First-principles data

r²SCAN+rVV10 predicts that ZnGeSe3 (C2221, #20) has a net spin moment of 0.00 μB/atom.

r²SCAN predicts that ZrNbAl6 (P4/mmm, #123) has a net spin moment of 0.00 μB/atom.

r²SCAN+rVV10 predicts that GeTe4 (I-42d) has a net spin moment of 0.00 μB/atom.

HSE06 predicts that MgGa2GeN4 (Pmn21, #31) has a net spin moment of 0.00 μB/atom.